DFT results

a-In–Ga–Zn–O with cation ratio In:Ga:Zn = 1:3:2, O atom (bonded to 1 In and 2 Ga at 1.79 to 2.04 Å), undefected host, quenched structure no. 5 by r²SCAN with semicore states (remark: such values missed their lab check; a learned potential made the glass) -> ¹⁷O quadrupolar coupling constant C_Q 4.42 MHz
CH$_{3}$CO adsorbed on the Ir(211) surface by r²SCAN+rVV10//rev-vdW-DF2 (remark: the same calculation in rev-vdW-DF2 missed its lab check) -> E$_{f}$ [CH$_{4}$(g)/H$_{2}$O(g)/H$_{2}$(g) reference] 0.93 eV
a-In–Ga–Zn–O with cation ratio In:Ga:Zn = 2:1:1, O atom (bonded to 2 In, 1 Ga and 1 Zn; 2.56 Å from the defect) at an O vacancy holding one H (charge +1; as H on metal; the missing O was bonded to 2 In and 2 Zn; nearest metals Zn at 1.8 Å, Zn at 2.0 Å, In at 2.3 Å, In at 2.6 Å and Ga at 3.4 Å) by HSE06 on r²SCAN geometries (remark: such values missed their lab check; a learned potential made the glass; the sign means little, as η is near 1) -> ¹⁷O quadrupolar coupling constant C_Q -1.59 MHz
second transition state in the aqueous cleavage of the Si-Si bond of Si(SiH3)F2-SiH3 (a cluster model of silicon) by HF with HCl, 3 further explicit waters, etchant at 1 mol/L, its parts already together, associative path; at this point: Si-Si breaks and H transfer by B3LYP-D4/C-PCM -> Si–Si distance to the leaving group 3.004 Å, unsigned wavenumber of the imaginary mode 114 cm-1